DFT results

InGaZnO4 in a low-density amorphous state at 5.53 g/cm³, O atom (bonded to 2 In and 2 Zn; 3.48 Å from the defect) at interstitial H (charge -1; as H on metal; nearest metals In at 1.8 Å, In at 2.0 Å, In at 3.3 Å, Zn at 3.4 Å and Ga at 3.4 Å)
functional: DFT-r2SCAN
remark: such values missed their lab check; a learned potential made the glass; usually not the lowest form at this charge
C_Q (e²qQ/h) of ¹⁷O: 3.50 MHz
ηQ: 0.43